| compound | space group | case | functional | result | experiment |
|---|---|---|---|---|---|
| KVMoO6 (potassium vanadium molybdenum oxide) | Cm, no. 8 | - | r²SCAN+rVV10 | calculated band gap 2.91 eV | - |
| zinc oxide | F-43m, no. 216 | temperature: 300 | r²SCAN | lattice thermal conductivity in its best direction at 300 K by the Boltzmann equation in r2SCAN 52.95 W/(m K); mean lattice thermal conductivity with one isotope of each element at 300 K by the Boltzmann equation in r2SCAN 59.49 W/(m K); share of the heat-carrying phonons' scattering that is by four-phonon collisions at 300 K by the Boltzmann equation in r2SCAN 13.9 %; free path beyond which half of the heat is carried at 300 K by the Boltzmann equation in r2SCAN 122.6 nm; lattice thermal conductivity along a at 300 K by the Boltzmann equation in r2SCAN 52.95 W/(m K); lattice thermal conductivity along b at 300 K by the Boltzmann equation in r2SCAN 52.95 W/(m K) | ZnO (wurtzite, P63mc): thermal conductivity 60 W/(m K) (in the basal plane) |
| TiW3P4 | P-6m2 | - | r²SCAN | density 9.48 g/cm³; energy above competing phases 1083 meV/atom; cohesive energy 4.84 eV/atom; states at Fermi level 0.53 per eV per atom | - |
| Cs2SnP2 (cesium tin phosphide) | Ibam, no. 72 | - | HSE06 | calculated least direct gap 2.42 eV; calculated band gap with spin-orbit coupling 2.09 eV | - |
| CsYO2 | P63/mmc | - | r²SCAN0 | net moment 0.00 μB/atom | - |
| La3GaO6 (lanthanum gallium oxide) | Cmc2_1, no. 36 | - | HSE06 | calculated least direct gap 5.62 eV | - |
| nitrosyl fluoride | Pnma, no. 62 | (1 0 1)-oriented surface | r²SCAN+rVV10 | surface energy 0.15 J/m2 | - |
| Pd5Mg4Li12Ge5Te3 | R3m, no. 160 | - | r²SCAN+rVV10 | contrast of the reflectance between polarisations at 633 nm 12 points; redness a* less yellowness b* 42 | - |
| MnGeO4 | P2_1/c, no. 14 | - | r²SCAN | largest atomic moment 2.46 μB; magnetisation 0.00 T; lead of parallel spins over the best other order -33 meV per magnetic atom | - |
| TiTaRe2 | R-3m | (10-10) surface | r²SCAN | surface energy 3.48 J/m2 | - |
| CsYb2I5 | Cmcm | - | HSE06 | net moment 0.00 μB/atom | - |
| Cu2TiO3 (copper titanium oxide) | Pmmn, no. 59 | - | r²SCAN+U+rVV10 | static permittivity 11.0 | - |
| Fe-Co-Ni compound Fe4CoNi | C2/m, no. 12 | - | r²SCAN | shear modulus 83 GPa; Young's modulus 216 GPa | - |
| Sc-Hf-Cu compound ScHfCu2 | Fm-3m, no. 225 | (3 3 1)-oriented surface | r²SCAN | surface energy 1.73 J/m2 | - |
| BiAl2Se4 | P4/nnc | - | r²SCAN+rVV10 | density 5.09 g/cm³; energy above competing phases -38 meV/atom; cohesive energy 3.83 eV/atom | - |
| Mg-Pd-Au compound MgPd4Au3 | I4/mmm, no. 139 | - | r²SCAN | energy of formation -0.33 eV/atom | - |